Computed values

1. AlN(0001), with NH2 on three in four of the top Al atoms and NH3 on the rest, carrying the product of N-H* + MoO2(acac)2 → N-MoO(OH)(acac)2*, reaction MoO(OH)(acac)2* + H2 → (MoO(OH)(acac)2·H2)* (with its H-H bond parted), 1.00 nm² cell: optB88-vdW//r2SCAN+rVV10 (remark: not checked against measurements; the path was followed in a higher electronic state; the polar slab has an unscreened field; the precursor's own reaction is doubtful; the reference surface relaxed to a lower form) ΔE‡ (from the adsorbed state) 1.73 eV, transition-state energy relative to the separated reactants 1.55 eV
2. amorphous SiO2 surface with an OH density of 4.1 nm⁻², reaction O-H* + NiCp2 → O-Ni(C5H5)* + CpH (NiCp2 = bis(cyclopentadienyl)nickel), 1.45 nm² surface unit cell: optB88-vdW//r2SCAN+rVV10 (remark: r2SCAN+rVV10 missed its lab check on barriers; one patch of a glass that a learned potential made; the adsorbed and transition states count from slightly different forms of the surface; the reference surface relaxed to a lower form; the slab has a lower form) ΔE‡ (from the adsorbed state) 1.04 eV
3. bare C54-phase TiSi2(001), reaction C2H5O* → C2H5* + O* at a full inhibitor layer of ethanol (bound by EtOH → C2H5O* + H*; 5.1 per nm²), 1.57 nm² surface unit cell: optB88-vdW//r2SCAN+rVV10 (remark: r2SCAN+rVV10 missed its lab check on layers' densities and losses; a lower path may exist; other bonds change too; the slab has a lower form) energy barrier 1.64 eV
4. non-crystalline Si3N4 with areal densities of 4.3 F and 4.3 NH per square nanometre, reaction N-H* + Ru(EtCp)2 → N-Ru(EtCp)* + EtCpH (Ru(EtCp)2 = bis(ethylcyclopentadienyl)ruthenium), 1.16 nm² surface unit cell: r2SCAN+rVV10 (remark: this method missed its lab check on barriers; crowded by its periodic images; its edge-sharing tetrahedra may be unusually reactive; one patch of a glass that a learned potential made; the slab has a lower form) ΔE‡ (from the adsorbed state) 2.55 eV
5. amorphous TiO2 with 4.1 OH/nm² after O-H* + Mo(cht)(CO)3 → O-Mo(CO)3(cht·H)*, reaction Mo(CO)3(cht·H)* + H2 → MoH(CO)3* + cht·H2, 1.46 nm² surface unit cell: ωB97M-V//r2SCAN+rVV10 (remark: not checked against measurements; one patch of a glass that a learned potential made) ΔE‡ (from the adsorbed state) 1.18 eV, transition-state energy relative to the separated reactants 1.03 eV, ΔEr for forming the adsorbed products from the non-interacting reactants 0.00 eV, overall energy change of reaction from isolated reactants to isolated products 0.98 eV, energy of the separated products relative to the separated reactants, with surface annealing 0.31 eV, desorption energy E_des of the gas-phase product 0.98 eV
6. clean ruthenium (0001) surface, reaction Ir(acac)3 → Ir(acac)2* + acac* (Ir(acac)3 = tris(acetylacetonato)iridium), 1.57 nm² surface unit cell: rev-vdW-DF2//r2SCAN+rVV10 (remark: r2SCAN+rVV10 missed its lab check on barriers; crowded by its periodic images; the adsorbed molecule has a nearly broken bond) ΔE‡ (from the adsorbed state) 1.27 eV
7. bare TiN(100), reaction Ru(tmm)(CO)3 → Ru(tmm)(CO)2* + CO* (Ru(tmm)(CO)3 = tricarbonyl(trimethylenemethane)ruthenium) at a full inhibitor layer of butylsilane (bound by SiH3(nBu) → SiC4H11* + ½ H2; 5.6 per nm²), 1.78 nm² cell: r2SCAN+rVV10 (remark: not checked against measurements; from a constrained structure, not a true saddle; its electronic state is in doubt) ΔE‡ (from the adsorbed state) 5.54 eV
8. clean platinum (111) surface, reaction Ru(chd)(CO)3 → Ru(chd)(CO)2* + CO* (Ru(chd)(CO)3 = tricarbonyl(1,3-cyclohexadiene)ruthenium), 1.07 nm² surface unit cell: RPBE//r2SCAN+rVV10 (remark: r2SCAN+rVV10 missed its lab check on barriers; a higher saddle may lie on the way; an unconfirmed saddle; its electronic state is in doubt; the adsorbed molecule has a nearly broken bond) ΔE‡ (from the adsorbed state) 0.12 eV